Simulation summary

- α-cristobalite SiO2(101) with a surface NH2 density of 4.9 nm⁻², etch step (*O)2SiF2 + HF(g) + H2O(g) → (*O)SiF3 + *OH + H2O(g) (HF breaking the Si-O back bond, with H2O as the proton's relay; once the site has reacted with 1 HF), periodic slab with a lateral area of 1.63 nm²: RPBE//r²SCAN+rVV10 (remark: not checked against measurements; a better way to the gas may need less; the surface is metastable, as it has a lower form) desorption energy E_des of the volatile product 0.20 eV
- (0001) surface of β-Si3N4 covered with NH2 (6.0 nm⁻²) and NH (6.0 nm⁻²), reaction N-H* + Sn(iPr)(NMe2)3 → N-Sn(iPr)(NMe2)2* + HNMe2 (first ligand exchange), periodic cell with a 1.50 nm² cross section: rev-vdW-DF2//r²SCAN+rVV10 (remark: not checked against measurements; includes a rearrangement after desorption) E_des of the gas-phase product -0.46 eV
- CuCl (110), ligand transfer Cl* + HI → I* + HCl, which hands I to a top Cu atom (originally bonded to 3 Cl), lateral cell area of 1.60 nm²: HSE06-D3(BJ)//r²SCAN+rVV10 (remark: not checked against measurements; includes a rearrangement after desorption; the whole slab distorted, so it may not be the real surface) desorption energy of the volatile product -0.43 eV
- bare GaSb(110), etch step *Ga + *SbH2 + HF(g) → *Ga-F + SbH3(g) (HF turning SbH2 into SbH3; once the site has reacted with 2 HF), 1.58 nm² cell: HSE06-D3(BJ)//r²SCAN+rVV10 (remark: not checked against measurements; a better way to the gas may need less; the reference surface relaxed to a lower form) desorption energy of the volatile product 1.21 eV
- Cl-covered Si(001)-2×1, reaction P(SiH3)3(g) + Cl* → P(SiH3)2* + SiH3Cl(g) (exchange with a surface group; the two bonds swap partners) at a surface Si atom, 2.36 nm² cell: rev-vdW-DF2//r²SCAN+rVV10 (remark: not checked against measurements; includes a rearrangement after desorption) E_des of the gas-phase product -0.27 eV
- (110)-oriented GaP with a clean surface, etch step *Ga + *PH2 + HBr(g) → *Ga-Br + PH3(g) (HBr turning PH2 into PH3; once the site has reacted with 2 HBr), lateral cell area of 1.25 nm²: rev-vdW-DF2//r²SCAN+rVV10 (remark: not checked against measurements; a better way to the gas may need less) desorption energy of the volatile product 0.82 eV
- GaN (0001) slab carrying 0.75 Cl per top Ga, etch step *GaCl + *N + HF(g) + HF(g) → *GaCl-F + *N-H + HF(g), where F is shared with Ga and Ga (HF splitting its H-F bond over GaCl and N, with a second HF as the proton's relay), site with one N atom initially bonded to four Ga atoms (1.93, 1.94, 1.95, 1.98 Å), 1.05 nm² surface cell: ωB97M-V//r²SCAN+rVV10 (remark: not checked against measurements; a better way to the gas may need less; other bonds change too; the polar slab has an unscreened field; the product isn't quite the equation's) desorption energy of the volatile product 0.06 eV
- GaAs(110) whose top Ga and As atoms carry one OH and one H respectively, etch step *Ga + *AsH + HF(g) + NH3(g) → *Ga-F + *AsH-H + NH3(g) (HF splitting its H-F bond over Ga and AsH, with NH3 as the proton's relay), lateral cell area of 1.35 nm²: RPBE//r²SCAN+rVV10 (remark: not checked against measurements; a better way to the gas may need less; other bonds change too; the surface is metastable, as it has a lower form) desorption energy of the volatile product 0.27 eV
- clean (001) facet of m-WO3, etch step *W + *OH + HCl(g) → *W-Cl + H2O(g) (HCl turning OH into H2O; once the site has reacted with 1 HCl), lateral cell area of 1.08 nm²: r²SCAN+rVV10 (remark: not checked against measurements; a better way to the gas may need less) desorption energy of the volatile product 2.30 eV
- hydroxylated hexagonal La2O3(0001), with 10.0 OH per nm², reaction O-H* + O-Ti(NMe2)3* → (O)2Ti(NMe2)2* + HNMe2 (later ligand exchange; following O-H* + Ti(NMe2)4 → O-Ti(NMe2)3* + HNMe2; the grafted Ti is bonded to one O and one OH of the surface), 1.20 nm² cell: RPBE//r²SCAN+rVV10 (remark: not checked against measurements; includes a rearrangement after desorption; other bonds change too) desorption energy of the gas-phase product -1.07 eV
- bare (110)-oriented rutile SnO2 surface, etch step *Sn + *OH + HCl(g) → *Sn-Cl + H2O(g) (HCl turning OH into H2O; once the site has reacted with 1 HCl), periodic slab with a lateral area of 1.29 nm²: rev-vdW-DF2//r²SCAN+rVV10 (remark: not checked against measurements; a better way to the gas may need less; sensitive to the slab's thickness) desorption energy E_des of the volatile product 2.01 eV
- (OH + H)/AlN(10-10) (1 OH per top Al site, 1 H per top N site), etch step *Al + *NH2 + HCl(g) → *Al-Cl + NH3(g) (HCl turning NH2 into NH3; once the site has reacted with 1 HCl), periodic slab with a lateral area of 0.93 nm²: r²SCAN+rVV10 (remark: not checked against measurements; a better way to the gas may need less; includes a rearrangement after desorption; includes the relief of any strain from the step before; other bonds change too; the surface is metastable, as it has a lower form) desorption energy E_des of the volatile product 0.25 eV